[r²SCAN] Y2Sc (I4/mmm): number of interstitial electrons per formula unit = 0.17
[r²SCAN] ZrTi4Ni2 (Cmmm): number of interstitial electrons per formula unit = 0.30
[r²SCAN] SrLa2Ir (R-3m): number of interstitial electrons per formula unit = 0.07
[r²SCAN] Li6CdIn (Amm2): number of interstitial electrons per formula unit = 0.03